DFT results

Crystal; Space group; System; Method; Remark; Density of states within about 0.4 eV of the Fermi level [states/eV per atom]
L12 AuPd3; -; neutral vacancy on the Au sublattice, 32-atom simulation cell; r2SCAN; doubtful; 1.112
MoSi2-type Hf2Cu; I4/mmm; Ti substituting for Hf, 1 in 18; r2SCAN; -; 0.554
Ta3WN4; P-6m2; -; WC; -; 0.281
TaMoS4; P-6m2; -; optB88-vdW; doubtful; 0.332
NiCoTi2Si8; Cmmm, orthorhombic; -; r2SCAN; -; 0.331
CuPt-ordered Ga2AsSb; -; P substituting for As, substituted fraction x = 1/7; PBEsol; -; 0.044
Ge3C; P3m1; neutral C vacancy (site 1 of 2), 32-atom cell; PBEsol; -; 0.186
Zr2CS MAX phase; P63/mmc; Se substituting for S, 1 in 8; LDA; -; 0.237